First-principles data

clean Rh(111), surface Rh atom (bonded to 9 Rh, and to Cl of the adsorbate; level with the adsorbate-free surface's top heavy atom; one of 6 alike) beside reacted InCl3 (split into ClIn (on Rh) and 2 × Cl (on Rh)), surface coverage 1.01 nm⁻² / r2SCAN ΔSCF on r2SCAN+rVV10 geometries (remark: its lab check passed, but had no case like this; other products may be lower) / Rh 3d5/2 core-level binding energy relative to E_F (calibrated against one experimental peak): 306.90 eV / Rh 3d5/2 CLS relative to the substrate component: -0.32 eV / ΔBE_initial(Rh 3d5/2) vs. substrate peak: -0.37 eV / final-state term of ΔE_B(Rh 3d5/2) relative to the substrate peak: 0.05 eV